DFT results

Calculations on CoF₅Zn [P1̄] with HSE06 hybrid DFT yield a size of the largest magnetic moment inside any cobalt atomic sphere of 3.17 Bohr magnetons and a size of the largest magnetic moment inside any fluorine atomic sphere of 0.14 Bohr magnetons.
Calculations on BaAg3F6 [Cmmm] with HSE06 hybrid DFT yield a size of the largest magnetic moment inside any silver atomic sphere of 0.55 Bohr magnetons and a size of the largest magnetic moment inside any fluorine atomic sphere of 0.10 Bohr magnetons.
Calculations on RaSrMnWO6 [F-43m] with HSE06 hybrid DFT yield a size of the largest magnetic moment inside any manganese atomic sphere of 4.25 Bohr magnetons.
Calculations on Fe₈LaO₂₄Sr₇ [Pm3̄m] with HSE06 hybrid DFT yield a size of the largest magnetic moment inside any iron atomic sphere of 3.59 Bohr magnetons.